[r²SCAN+rVV10] rhombohedral Cs2B12I12 (R-3, no. 148): nearest neighbours (B–B) = 1.78 Å, nearest neighbours (B–I) = 2.17 Å, nearest neighbours (Cs–I) = 3.85 Å
[DFT (r2SCAN)] orthorhombic FrRb2F3 (Immm, no. 71): nearest neighbours (Rb–F) = 2.78 Å, nearest neighbours (Fr–F) = 2.93 Å
[DFT (r2SCAN)] orthorhombic HfTaGa (Ima2, no. 46): nearest neighbours (Ga–Ga) = 2.58 Å, nearest neighbours (Ta–Ga) = 2.74 Å, nearest neighbours (Hf–Ga) = 2.76 Å
[DFT (r2SCAN)] tetragonal LiNbPt6 (P4/mmm, no. 123): nearest neighbours (Li–Pt) = 2.75 Å, nearest neighbours (Pt–Pt) = 2.75 Å, nearest neighbours (Nb–Pt) = 2.77 Å
[DFT (r2SCAN)] CoNiPt (I4mm): nearest neighbours (Co–Ni) = 2.47 Å, nearest neighbours (Co–Pt) = 2.63 Å
[DFT (r2SCAN)] Y2CuGa2 (C2/m): nearest neighbours (Cu–Ga) = 2.48 Å, nearest neighbours (Y–Cu) = 3.02 Å, nearest neighbours (Y–Ga) = 3.02 Å
[r²SCAN+rVV10] tetragonal K3BeCl5 (I4/mcm, no. 140): nearest neighbours (Be–Cl) = 2.02 Å, nearest neighbours (K–Cl) = 3.10 Å
[DFT (r2SCAN)] CaPd2Zn2 (I4/mmm): nearest neighbours (Pd–Zn) = 2.53 Å, nearest neighbours (Ca–Pd) = 3.17 Å
[DFT (r2SCAN)] monoclinic Sr3Ga2Ge4 (C2/m, no. 12): nearest neighbours (Ga–Ge) = 2.51 Å, nearest neighbours (Sr–Ga) = 3.20 Å, nearest neighbours (Sr–Ge) = 3.20 Å
[DFT (r2SCAN)] tetragonal CaAg4 (I4/m, no. 87): nearest neighbours (Ag–Ag) = 2.81 Å, nearest neighbours (Ca–Ag) = 3.06 Å
[DFT (r2SCAN)] tetragonal YScAg2 (P4/mmm, no. 123): nearest neighbours (Sc–Ag) = 2.94 Å, nearest neighbours (Y–Ag) = 3.16 Å
[DFT (r2SCAN)] tetragonal YPd4Au2 (I4/mmm, no. 139): nearest neighbours (Au–Au) = 2.72 Å, nearest neighbours (Pd–Pd) = 2.72 Å, nearest neighbours (Y–Pd) = 2.85 Å
[DFT (r2SCAN)] hexagonal Y8Cu (P-62m, no. 189): nearest neighbours (Y–Cu) = 2.92 Å, nearest neighbours (Y–Y) = 3.41 Å
[DFT (r2SCAN)] monoclinic Ba3Sr2CaO6 (C2/m, no. 12): nearest neighbours (Ca–O) = 2.52 Å, nearest neighbours (Sr–O) = 2.60 Å, nearest neighbours (Ba–O) = 2.69 Å
[DFT (r2SCAN)] orthorhombic LiMgAsO4 (Cmcm, no. 63): nearest neighbours (As–O) = 1.67 Å, nearest neighbours (Li–O) = 1.92 Å, nearest neighbours (Mg–O) = 2.04 Å
[r²SCAN+rVV10] orthorhombic WO(P2O7) (Pnma, no. 62): nearest neighbours (P–O) = 1.46 Å, nearest neighbours (W–O) = 1.68 Å
[DFT (r2SCAN)] rhombohedral Cs5InPb8 (R-3m, no. 166): nearest neighbours (Pb–Pb) = 3.03 Å, nearest neighbours (In–Pb) = 3.15 Å, nearest neighbours (Cs–Pb) = 3.83 Å
[DFT (r2SCAN)] orthorhombic Cu3RhF8 (C222, no. 21): nearest neighbours (Cu–F) = 1.91 Å, nearest neighbours (Rh–F) = 1.97 Å
[DFT (r2SCAN)] hexagonal LaZn2 (P6/mmm, no. 191): nearest neighbours (Zn–Zn) = 2.65 Å, nearest neighbours (La–Zn) = 3.25 Å
[r²SCAN+rVV10] monoclinic Ra2GaGeN (P21/m, no. 11): nearest neighbours (Ga–N) = 1.89 Å, nearest neighbours (Ga–Ge) = 2.52 Å, nearest neighbours (Ra–N) = 2.80 Å
[r²SCAN+rVV10] monoclinic Ge2BrCl3 (C2/m, no. 12): nearest neighbours (Ge–Cl) = 2.34 Å, nearest neighbours (Ge–Br) = 2.67 Å
[r²SCAN+rVV10] KIn4I5 (I4/m): nearest neighbours (In–I) = 3.44 Å, nearest neighbours (K–I) = 3.45 Å
[DFT (r2SCAN)] cubic Rh2GaAl (Fm-3m, no. 225): nearest neighbours (Rh–Al) = 2.59 Å, nearest neighbours (Rh–Ga) = 2.59 Å
[r²SCAN+U] orthorhombic MoPO4 (Cmcm, no. 63): nearest neighbours (P–O) = 1.51 Å, nearest neighbours (Mo–O) = 2.09 Å
[DFT (r2SCAN)] hexagonal Sr2Cu3Al6 (P-62m, no. 189): nearest neighbours (Cu–Al) = 2.44 Å, nearest neighbours (Sr–Cu) = 3.24 Å
[r²SCAN+rVV10] tetragonal In2PoS2 (I41md, no. 109): nearest neighbours (In–S) = 2.48 Å, nearest neighbours (In–Po) = 2.82 Å
[r²SCAN+rVV10] orthorhombic (NH4)2CO3·H2O (Pnma, no. 62): nearest neighbours (H–O) = 0.98 Å, nearest neighbours (H–N) = 1.04 Å, nearest neighbours (C–O) = 1.29 Å
[r²SCAN+rVV10] rhombohedral Ag6InBr12 (R-3, no. 148): nearest neighbours (Ag–Br) = 2.63 Å, nearest neighbours (In–Br) = 2.68 Å
[DFT (r2SCAN)] tetragonal Ti2Pd2Cu2InAl (P-4m2, no. 115): nearest neighbours (Pd–Al) = 2.62 Å, nearest neighbours (Ti–Pd) = 2.62 Å, nearest neighbours (Ti–Cu) = 2.63 Å, nearest neighbours (Cu–In) = 2.75 Å
[r²SCAN+rVV10] monoclinic Rb2CeBr4Cl2 (C2/m, no. 12): nearest neighbours (Ce–Cl) = 2.59 Å, nearest neighbours (Ce–Br) = 2.78 Å, nearest neighbours (Rb–Cl) = 3.34 Å
[DFT (r2SCAN)] orthorhombic Cm3AsS2 (Immm, no. 71): nearest neighbours (Cm–S) = 2.86 Å, nearest neighbours (Cm–As) = 2.87 Å
[DFT (r2SCAN)] orthorhombic Ba2BN2H (Pnma, no. 62): nearest neighbours (B–N) = 1.34 Å, nearest neighbours (Ba–H) = 2.66 Å